Computed values

Co3 H1 Pd1 (Pm-3m) / PBE / volume: 10.0 Å³ per atom